Task: estimate the r2SCAN result for MgNi₃B₂ (Cccm).
Answer: heat of formation -0.37 eV/atom

Q: What does r2SCAN+rVV10 give for rubidium tetrachlorocadmate (I4/mmm)?
A: The mean atomic volume is 30.8 Å3/atom.

Task: estimate the r2SCAN result for NaZrSe₂ (R3̄m).
Answer: ΔR between polarizations at 555 nm 6 points

Task: estimate the r2SCAN+rVV10 result for Cu9Sc5Se12 (Pm).
Answer: net magnetic moment μ 0.00 μB/atom

Q: What does vdW-DF-cx give for lead(IV) sulfide (P3̄m1)?
A: The heat of formation is -0.04 eV/atom.

Q: What does r2SCAN+rVV10 give for Sr₂TiGeO₆ (P4/mmm)?
A: The net magnetic moment μ is 0.00 μB/atom.

Q: What does G0W0 from r2SCAN give for LiAuZn2 (Fm-3m)?
A: The G0W0 quasiparticle lifetime of electrons 2 eV above the Fermi level is 9.8 fs, the G0W0 electron inelastic mean free path at 2 eV is 11.9 nm, the G0W0 electron inelastic mean free path at 5 eV is 4.0 nm, the G0W0 hole lifetime at 2 eV is 7.9 fs and the hot-hole inelastic mean free path λ_h at 2 eV from one-shot GW is 9.1 nm.

Task: estimate the HSE06 result for LiMg₂Be₈AlN₈ (C2/m).
Answer: calculated VBM–CBM gap 5.46 eV

Q: What does r2SCAN give for Sn₈O₁₅F (Pmm2) (no spin)?
A: The mean atomic volume is 12.5 Å3/atom.

Task: estimate the the Boltzmann equation for a metal (r2SCAN, scaled by Ziman's formula, with PBEsol's spin-orbit correction) result for WTcSiP (Pmm2) (spin-orbit: if heavy).
Answer: ρ_ph(77 K) from Ziman's formula (r2SCAN, with any SOC correction) 2.86 micro-ohm cm

Task: estimate the r2SCAN result for the (1 1 0) surface of MnCu₃ (P4/mmm).
Answer: surface energy γ 1.61 J m⁻²

Task: estimate the HSE06 result for MgInAl2As3Se (Pmm2).
Answer: heat of formation -0.67 eV/atom

Task: estimate the r2SCAN result for Rb₄Au₃Br (P4/mmm).
Answer: mean atomic volume 35.0 Å3/atom

Q: What does r2SCAN give for W₂MoTc (Fm3̄m)?
A: The net magnetic moment μ is 0.00 μB/atom.

Q: What does r2SCAN give for Y₂SnS₅ (Imm2)?
A: The mean atomic volume is 26.4 Å3/atom.

Task: estimate the r2SCAN+rVV10 result for ZrSnSe₃ (R3̄).
Answer: D_calc 5.41 g/cm³, decomposition energy ΔE_d (compound minus competing phases) 99 meV per atom and cohesion energy 4.55 eV/atom

Task: estimate the r2SCAN result for Li₂Cu₄AlSi (P4/mmm).
Answer: heat of formation -0.21 eV/atom

Task: estimate the PBEsol result for Ac₂MgIn (Fm3̄m).
Answer: net magnetic moment μ 0.00 μB/atom

Task: estimate the r2SCAN result for bcc tantalum.
Answer: compression modulus 204 GPa
As measured, it has a bulk modulus of 196.3 GPa.

Task: estimate the r2SCAN+U result for CsCuO (Cmcm) (temperature: 300).
Answer: r²SCAN+U Boltzmann transport lattice thermal conductivity κ_lat along [001] at 300 K 2.21 W/(m·K)

Q: What does r2SCAN0 give for Cs₂KBa₂W₂O₈(AsO₄) (P1̄)?
A: The ε_s is 7.6.

Task: estimate the r2SCAN result for FeBeGe (I4mm) (temperature: 300).
Answer: r2SCAN BTE lattice thermal conductivity along c at 300 K 15.04 W/(m·K) and lattice thermal conductivity enhancement on isotopic purification at 300 K (r2SCAN) 7.3 %

Task: estimate the the Boltzmann equation for a metal (r2SCAN, scaled by Ziman's formula, with PBEsol's spin-orbit correction) result for MoOs₃Si₄ (R3) (spin-orbit: if heavy).
Answer: ρ_ph(77 K) from Ziman's formula (r2SCAN, with any SOC correction) 18.38 micro-ohm cm

Task: estimate the Boltzmann equation in PET-OMat, on a structure that the potential relaxed and DFT didn't result for TaVO₄ (I4₁md) (temperature: 300) (remark: without scattering by spins).
Answer: largest eigenvalue of the κ_l tensor at 300 K (MLIP + BTE) 9.86 W/(m·K), lattice thermal conductivity along the least conductive direction at 300 K (BTE, machine-learned potential) 8.17 W/(m·K), anisotropy factor κ_lat(max)/κ_lat(min) at T = 300 K from the BTE with MLIP force constants 1.21, a-axis lattice thermal conductivity at 300 K (BTE, machine-learned potential) 8.17 W/(m·K), κ_ph,b (300 K, MLIP + BTE) 8.17 W/(m·K) and c-axis lattice thermal conductivity at 300 K from the Boltzmann transport equation with a machine-learned potential 9.86 W/(m·K)